Computed values

DD-PBE0 on HSE06 geometries predicts that In on Hf's site next to N on O's site in monoclinic HfO2 (P21/c) (charge +3, spin 1/2, on the O site with 3 Hf at a mean 2.08 Å, about C1 symmetry, nucleus: In with 6 O at 2.07 to 2.26 Å, part of the defect, 2.93 Å from the atom with the most spin) (remark: the isotropic part lacks core polarization) has an isotropic ¹¹⁵In hyperfine coupling a of -7.17 MHz and an axial ¹¹⁵In hyperfine coupling b (A∥ = a + 2b) of 0.48 MHz. harmonic transition-state theory on optB88-vdW//rev-vdW-DF2 gives the dissociation of adsorbed N2O to adsorbed NO and N on Mo(110) with 2.3 preadsorbed acetylacetonate ligands per nm² (1.75 nm² cell, acac: acetylacetonate) (remark: the same calculation in rev-vdW-DF2 missed its lab check on clean surfaces' barriers; the layer rearranges into a higher form than its reference, and a lower one may exist; an adsorbed state may be short-lived; it may split as it lands; the layer has a lower arrangement that the search missed; the barrier may be too high, as the path starts above the reactants' lowest state) a log10 of the forward rate constant in s⁻¹ (200 °C) of 3.6, a log10 of the forward rate constant in s⁻¹ (300 °C) of 5.2 and a log10 of the forward rate constant in s⁻¹ (400 °C) of 6.4. optB88-vdW//rev-vdW-DF2 gives the reaction 1/3 Ru3(CO)12(g) + Al(CH3)3(g) → RuAl(s) + 3/2 C2H6(g) + 4 CO(g) (remark: this method missed its lab check, putting depositions too far uphill) an electronic reaction energy of 1.13 eV, a reaction free energy with each gas at 1 bar (200 °C) of -1.49 eV, a reaction free energy with each gas at 1 bar (300 °C) of -2.01 eV and a reaction free energy with each gas at 1 bar (400 °C) of -2.52 eV. optB88-vdW//rev-vdW-DF2 predicts that the decomposition of TaI2* to TaI* + I* over aluminum-terminated Al3Ta(110) with preadsorbed carbon (9.3 atoms/nm²) (1.4 nm² cell) (remark: this method puts whole depositions too far uphill; the surface itself rearranges; the layer rearranges into a lower form than its reference; a pose with a barely broken bond is lower; an adsorbed state may be short-lived; the layer has a lower arrangement that the search missed; the search may have missed a lower arrangement of the layer; may include a further rebuilding of the surface) has a reaction energy (each species adsorbed separately) of -0.63 eV. RPBE//r²SCAN+rVV10 predicts that the etch step *Ta + *OH + HF(g) → *Ta-F + H2O(g) (HF turning OH into H2O) on amorphous Ta2O5 with a surface OH density of 4.7 nm⁻² (at a site with one Ta that starts bonded to O at 1.90, O at 1.90, O at 1.90, O at 2.04, O at 2.09 and O at 2.10 Å, 1.27 nm² cell) (remark: not checked against measurements; a higher saddle may lie on the way; one patch of a glass that a learned potential made; the saddle covers only a later part of the step; the saddle covers only part of the step; the surface is metastable, as it has a lower form) has a reverse barrier (from the adsorbed products) of 0.24 eV. RPBE//rev-vdW-DF2 gives Rh(acac)3(ads) → Rh(acac)2(ads) + acac(ads) on CO-precovered Rh(111) (3.8 CO/nm²) (1.57 nm² cell, acac: acetylacetonate) (remark: any barrier to entering the layer is left out; DFT didn't follow the whole path) an energy of the transition state relative to the gas-phase reactant of 2.86 eV. GGA-PBEsol predicts that Co diffusion along the coincidence interface of Cu(001) with TiN(001) (matched at 13:9 surface cells, rotated by 33.7°, TiN strained by 1.5% and 1.5%) (remark: the same calculation in r2SCAN missed its lab check; an idealized interface; may depend on the cell's width) has an energy of the Co interstitial or interstitialcy above the most stable state of Co there of 0.39 eV. ωB97M-V/SMD//B3LYP-D4 gives the fifth intermediate in the aqueous cleavage of the Si-N bond of Si(NH2)2(OH)-N(SiH3)2 (a cluster model of silicon nitride) by HF with HCl (3 further explicit waters, etchant at 1 mol/L, its parts already together, associative path; at this point: adduct) a Si-N Wiberg bond order (bond to the leaving group) of 0.43, an intrinsic atomic orbital charge on the central Si of 1.80 e, an intrinsic atomic orbital charge on the leaving N of -1.09 e and a Si-F Wiberg bond order (new bond) of 0.49. LDA predicts that wurtzite GaN with Ca on 8.33% of the cation sites and Si on 8.33% of the cation sites ((0001) film at 0% biaxial strain, one quasi-random Ga40Ca4Si4N48 cell) (remark: the same calculation in r2SCAN+rVV10 missed its lab check) has an optical permittivity perpendicular to c of 5.68 and an optical permittivity along c of 5.86. r²SCAN+rVV10 gives a shorted capacitor of polar (Pca21) Hf0.5Zr0.5O2 (111) between Ru(0001) electrodes (6 cation planes thick, ordered alloy, hcp Ru strained to fit the film, abrupt single-domain model, polarization counted from cubic fluorite, with V in place of all the outermost cations and 1/2 O added for each outermost cation at its top interface, polarized toward the top interface) (remark: not checked against measurements; the film became distorted at an interface) an out-of-plane polarization in the film's middle as a share of the bulk's of 130 %. DD-PBE0 on HSE06 geometries predicts that a Sb-for-Ga substitution in β-gallium(III) oxide (C2/m) (charge +1, spin 1/2, on the Ga site with 6 O at a mean 2.00 Å, about Cs symmetry, nucleus: Ga with 4 O at 1.82 to 1.85 Å, 3.42 Å from the atom with the most spin, mean of 2 alike) (remark: this charge is never the stable one; the isotropic part lacks core polarization) has an isotropic ⁶⁹Ga hyperfine coupling a of 62.5 MHz and an axial ⁶⁹Ga hyperfine coupling b (A∥ = a + 2b) of 2.57 MHz. r²SCAN ΔSCF on HSE06 geometries predicts that an O atom (bonded to 1 H at 0.98 Å, 1 Si at 1.66 Å and 1 Hf at 2.35 Å; bonded to the added H; 0.7 Å into the amorphous SiO2 from the interface) at interstitial H (charge +1; 0.9 Å into the amorphous SiO2 from the interface) in a stack of a-HfO2 on a-SiO2 (remark: atoms' shifts narrowly missed their lab check; one small model of the interface; includes this model's interface dipole) has a core-level O 1s binding-energy shift (relative to the mean line inside the amorphous HfO2 without the defect) of 3.13 eV.